Computed values

Task: estimate the r2SCAN result for Heᵢ in Gd₂MgO₆Pt (P2₁/c) (remark: in a cell of 20 atoms).
Answer: interstitial helium binding energy -1.91 eV and volume occupied by a single inserted He atom 4.1 Å3

Task: estimate the HSE06 result for Sb₂SnTe₄ (R3̄m).
Answer: computed band gap E_g 0.55 eV